Computed values

r2SCAN gives CaHf₂Ir₂ (space group Fmmm) a lattice constant a of 6.271 Å, a lattice constant b of 6.274 Å, a lattice constant c of 11.12 Å, a density of 11.86 g/cm³, a mean distance to the nearest neighbour of 2.785 Å and a mean distance from Hf to its 4 nearest neighbours of 2.667 Å.
r2SCAN gives a sheet of Hf3Se4Te2 (space group C2/m) (1 layer) (remark: doubtful: it includes the strain energy of another functional's geometry) a formation energy of -1.34 eV/atom.